[MS2] Au2BiSn (P-6m2) (remark: doubtful: it includes the strain energy of another functional's geometry): enthalpy of formation = -0.13 eV/atom
[LDA] TaNbMoC2 (R3m): enthalpy of formation = -0.51 eV/atom
[PBE] MoWN2 (P-6m2): enthalpy of formation = -0.23 eV/atom
[PBEsol] Be3HgS4 (P-43m): enthalpy of formation = -0.77 eV/atom
[PET-OMAD-S (machine-learned potential)] InScN2 (P3m1): enthalpy of formation = -0.89 eV/atom
[r2SCAN] KAlGe (P4/nmm): enthalpy of formation = -0.28 eV/atom
[PET-OMAD-S (machine-learned potential)] GaBP2 (R3m): enthalpy of formation = -0.18 eV/atom
[LDA] NbTa2C3 (P-3m1) (remark: doubtful: it includes the strain energy of another functional's geometry): enthalpy of formation = -0.66 eV/atom
[AM05] Ba3Sr5 (I4/mmm) (remark: doubtful: it relaxed to a cell whose proportions differ from the given one's by over 8%): enthalpy of formation = 0.05 eV/atom
[LAK] TiWHfC (P-6m2) (remark: doubtful: it includes the strain energy of another functional's geometry): enthalpy of formation = -0.24 eV/atom
[SCAN] LuNi2Si2 (I4/mmm) (remark: doubtful: it includes the strain energy of another functional's geometry): enthalpy of formation = -0.85 eV/atom
[LDA] MoAl5 (P6322): enthalpy of formation = -0.25 eV/atom